Zr11Ge5O32 (space group P-4) by GGA-PBEsol => volume 10.8 Å³ per atom
AlWO5 (space group C2/c) by r2SCAN+U => volume 13.6 Å³ per atom
CsVS3 (space group Immm) by r2SCAN+rVV10 => volume 29.9 Å³ per atom
Cd2SiTe4 (space group I-4) by r2SCAN+rVV10 => volume 32.3 Å³ per atom
Cu5GaGe5BO18 (space group P1) by r2SCAN+U => volume 16.2 Å³ per atom
alpha-HfMo2O8 by r2SCAN+U => volume 16.1 Å³ per atom
InSi18As6 (space group P1) by r²SCAN => volume 21.3 Å³ per atom
Zn2FeRu(P2O7)2 (space group P-1) by r2SCAN+rVV10 => volume 11.1 Å³ per atom